Simulation summary

We ran HSE06+D3(BJ) on a two-dimensional (2D) nanosheet of Hf2Se4Te2Ti in #8 (layer number N = 1) (remark: doubtful: it includes the strain energy of another functional's geometry) and found that its formation energy is -1.08 eV per atom.
When Cu8PbPt6Sn in #2 is calculated with SevenNet-l3i5 (machine-learned potential), the formation energy is -0.11 eV per atom.
When C6NbSi2VW2 in #8 is calculated with GGA-PBEsol, the formation energy is 0.22 eV per atom.
We ran r²SCAN+SOC on AgLa2Pt3Si4 in #115 and found that its formation energy is -1.02 eV per atom.
When AgCu2GaSc4 in #166 is calculated with r²SCAN, the formation energy is -0.39 eV per atom.
When GePbSe3Sn2Te in #38 is calculated with r²SCAN+rVV10, the formation energy is -0.36 eV per atom.
We ran HSE on CaAg2GeS4 in I222 and found that its formation energy is -0.79 eV per atom.
When SrCaNF in R3m is calculated with r²SCAN, the formation energy is -2.15 eV per atom.
We ran TM on Hg2MgTe3 in #36 (remark: doubtful: it includes the strain energy of another functional's geometry) and found that its formation energy is -0.31 eV per atom.
We ran GGA-PBEsol on Sc2SbSe in P-6m2 and found that its formation energy is -1.31 eV per atom.
We ran GGA-PBEsol on CaInMg in #62 and found that its formation energy is -0.35 eV per atom.
When ZrNbN in P4/nmm is calculated with HSE (remark: doubtful: it includes the strain energy of another functional's geometry), the formation energy is -1.22 eV per atom.